First-principles data

DFT-r2SCAN gives FeIrAs4 (P2/m) a bulk modulus of 147 GPa. DFT-r2SCAN gives γ′-WCo3 a bulk modulus of 294 GPa. DFT-r2SCAN predicts that MgHf2Zr3 (P4/mmm, no. 123) has a bulk modulus of 77 GPa. r2SCAN+rVV10 predicts that Nb3WSe8 (Cm, no. 8) has a bulk modulus of 47 GPa. r2SCAN+U predicts that Sr6MnIn(BO3)6 (P-1, no. 2) has a bulk modulus of 94 GPa. r2SCAN+rVV10 predicts that HfTe2 (P6_3mc, no. 186) has a bulk modulus of 27 GPa. r2SCAN+U gives Sr2NiMoO6 (I4/m) a bulk modulus of 152 GPa. DFT-r2SCAN gives Rh4PdZn5 (P4/mmm, no. 123) a bulk modulus of 188 GPa. DFT-r2SCAN predicts that LaCo3CuC (P6/mmm, no. 191) has a bulk modulus of 153 GPa. DFT-r2SCAN predicts that ScMgB4 (P6/mmm, no. 191) has a bulk modulus of 171 GPa. DFT-r2SCAN predicts that NbWCrMn (F-43m, no. 216) has a bulk modulus of 264 GPa. DFT-r2SCAN predicts that Hf2ZrNiPd3As4 (Pm, no. 6) has a bulk modulus of 138 GPa. r2SCAN+U gives CaNi2(P2O7)2 (P1, no. 1) a bulk modulus of 68 GPa. DFT-r2SCAN predicts that Ni5Te4 (I4/m, no. 87) has a bulk modulus of 72 GPa. DFT-r2SCAN gives KEuPO4 (Pnma, no. 62) a bulk modulus of 70 GPa. DFT-r2SCAN predicts that TmAgGe (P-62m, no. 189) has a bulk modulus of 96 GPa. r2SCAN+U predicts that CaMo2O4 (Cmcm, no. 63) has a bulk modulus of 170 GPa. DFT-r2SCAN gives Zr2PdGa (Amm2, no. 38) a bulk modulus of 131 GPa. DFT-r2SCAN predicts that SrAg4As2 (P4_2/mnm, no. 136) has a bulk modulus of 74 GPa. DFT-r2SCAN predicts that BaAl4O7 (Pmn21) has a bulk modulus of 47 GPa. r2SCAN+rVV10 predicts that BaCr2Se4 (Pmmn, no. 59) has a bulk modulus of 53 GPa. DFT-r2SCAN predicts that Ca3In4Al2 (C2/m) has a bulk modulus of 40 GPa. DFT-r2SCAN gives Hf4NiCu (P4/mmm, no. 123) a bulk modulus of 131 GPa. DFT-r2SCAN gives IrPt2Ge4 (C2/m, no. 12) a bulk modulus of 149 GPa. DFT-r2SCAN predicts that RuRh5Pt2 (I4/mmm, no. 139) has a bulk modulus of 285 GPa. DFT-r2SCAN predicts that Ca10(O2)(PO4)6 (P-3) has a bulk modulus of 96 GPa. DFT-r2SCAN gives HfTi4Ir (C2/m) a bulk modulus of 141 GPa. DFT-r2SCAN predicts that V4AlC2P (P-6m2, no. 187) has a bulk modulus of 202 GPa. DFT-r2SCAN gives BiIn2RuO8 (Cmmm, no. 65) a bulk modulus of 173 GPa. r2SCAN+rVV10 predicts that Sr3AlSb3 (Cmce, no. 64) has a bulk modulus of 39 GPa. In the lab, Sr3AlSb3 (Cmce) shows a bulk modulus of 34.2 GPa (speed of sound). DFT-r2SCAN gives AlNbO4 (Pnc2, no. 30) a bulk modulus of 210 GPa. DFT-r2SCAN predicts that Nd3WO6(BO3) (P6_3, no. 173) has a bulk modulus of 134 GPa.